orthorhombic AgC4P3 (space group Ima2, no. 46) by DFT (LDA) (remark: doubtful: it includes the strain energy of another functional's geometry) => energy of formation 1.04 eV/atom
hexagonal RbGeBi (space group P63mc, no. 186) by DFT-PBEsol => energy of formation -0.16 eV/atom
InGaMgO4 (space group R3m) by DFT (LDA) => energy of formation -2.22 eV/atom
orthorhombic Pd2Pt6In (space group Imm2, no. 44) by DFT-PBEsol => energy of formation -0.20 eV/atom
tetragonal InCuFe2S4 (space group I-42m, no. 121) by OFR2 (remark: doubtful: it includes the strain energy of another functional's geometry) => energy of formation -0.47 eV/atom
chalcopyrite CuInTe2 by DFT-HSE06 (remark: doubtful: it includes the strain energy of another functional's geometry) => energy of formation -0.43 eV/atom; vs experiment: formation enthalpy = -107.1 kJ/mol
La12Zn3Al (space group P4/mmm) by SG4 (remark: doubtful: it includes the strain energy of another functional's geometry) => energy of formation -0.09 eV/atom
Pb2Hg2SeTe3 (space group Pmm2) by DFT-r2SCAN => energy of formation -0.27 eV/atom
cubic Zr3Ge (space group Pm-3n, no. 223) by PET-OMat-S (machine-learned potential) => energy of formation -0.36 eV/atom
rhombohedral Bi2O3 (space group R3m, no. 160) by r²SCAN+D3(BJ) => energy of formation -1.18 eV/atom; vs experiment: Bi2O3 (P21/c): formation enthalpy = -577.4 kJ/mol, or -1.197 eV/atom (298 K)
orthorhombic Na2Rb2TeSe (space group Imma, no. 74) by MACE-MPA-0 (machine-learned potential) => energy of formation -0.98 eV/atom
Mn2FeNi2CoAl2 (space group P-4m2) by DFT-PBEsol => energy of formation -0.31 eV/atom
orthorhombic Zr2AgAuHg4 (space group Amm2, no. 38) by DFT-PBEsol => energy of formation -0.24 eV/atom
cubic LuLi6Se8 (space group Fm-3m, no. 225) by PET-OMat-S (machine-learned potential) => energy of formation -0.65 eV/atom
rhombohedral Ru2Co3Si10 (space group R-3m, no. 166) by vdW-DF-C09 (remark: doubtful: it includes the strain energy of another functional's geometry) => energy of formation -0.39 eV/atom
NaNbO3 (space group P4mm) by SevenNet-l3i5 (machine-learned potential) => energy of formation -2.40 eV/atom; vs experiment: NaNbO3 (Pbcm): formation enthalpy = -1315.9 kJ/mol, or -2.7277 eV/atom (298 K)
rhombohedral TiInF6 (space group R-3m, no. 166) by DFT-HSE06 => energy of formation -2.89 eV/atom
hexagonal ScAlSb2 (space group P63mc, no. 186) by mBEEF (remark: doubtful: it includes the strain energy of another functional's geometry) => energy of formation -0.41 eV/atom
Ag2ZnSnS4 (space group P-42c) by LAK (remark: doubtful: it includes the strain energy of another functional's geometry) => energy of formation -0.60 eV/atom
Cd5PbS5Te (space group P3m1) by MACE-MPA-0 (machine-learned potential) => energy of formation -0.54 eV/atom
tetragonal AgGaSe2 (space group P42/m, no. 84) by OFR2 => energy of formation -0.38 eV/atom; vs experiment: AgGaSe2 (I-42d): formation enthalpy = -0.6203 eV/atom (298 K, EMF)
tetragonal Sr2RhCdN (space group P4/mmm, no. 123) by MS0 => energy of formation -0.44 eV/atom
rhombohedral Sc2InSe (space group R-3m, no. 166) by OFR2 (remark: doubtful: it includes the strain energy of another functional's geometry) => energy of formation -1.07 eV/atom
ScSH (space group P-6m2) by TM => energy of formation -1.54 eV/atom